Calculated properties

compound, system, theory, remark, result
methylated amorphous SiO2 with 2.8 Si-CH3/nm² and 1.4 OH/nm² (model of SiOCH), "reaction OH* + iPrOH → OiPr* + H2O (iPrOH = isopropanol), 1.45 nm² cell, gas at 10 Pa", transition-state theory on optB88-vdW//r²SCAN+rVV10, r2SCAN+rVV10 missed its lab check on sticking probabilities; one patch of a glass that a learned potential made; the slab may have a lower form, "log10 of the net turnover frequency in s⁻¹ at 150 °C, neglecting competing reactions -6.1; log10 of the net turnover frequency in s⁻¹ at 250 °C, neglecting competing reactions -5.1; log10 of the net turnover frequency in s⁻¹ at 350 °C, neglecting competing reactions -4.5; log10 of the net turnover frequency in s⁻¹ at 450 °C, neglecting competing reactions -4.0"
amorphous InGaZnO4 generated with a cooling rate of 270 K/ps, "O atom (bonded to 2 Ga and 1 Zn; 3.16 Å from the defect) at an O vacancy (charge 0; the missing O was bonded to 1 In and 3 Zn; nearest metals In at 1.4 Å, Zn at 1.7 Å, Zn at 2.1 Å, Zn at 2.4 Å and Ga at 3.7 Å)", LAK on r²SCAN geometries, "such values missed their lab check; a learned potential made the glass; the sign means little, as η is near 1", ¹⁷O QCC (C_Q) -2.34 MHz
cyclo[C(C(C)(CH2))CH(O)CHC(C)CHCH]_ad + O_ad → cyclo[C(C(C)(CH2))CH(O)CC(C)CHCH]_ad + OH_ad on the (0001) surface of Ru, -, rev-vdW-DF2, -, "C-H separation at the saddle point for the dissociating bond 2.01 angstrom; r(H···O) of the newly forming bond in the transition structure 1.01 angstrom; rigid-slab imaginary frequency at the first-order saddle point, given as a positive number 236 cm-1; total net Bader charge of the adsorbed species in the TS geometry -2.46 e; zero-point energy correction to the forward activation energy -0.11 eV"